Computed values

At the HSE06 level, a (001) slab of orthorhombic SrCu2O3 (Cmmm) (top layer half a plane of Sr, then Cu2O3, from the bulk band edges) shows an ionization energy of 2.81 eV.

At the HSE06 level, a (30-1) slab of monoclinic ordered Hg0.5Cd0.5Te (Cm) (top layer half a plane of HgCdTe2, then HgCdTe2, from the bulk band edges) shows an ionization energy of 5.59 eV.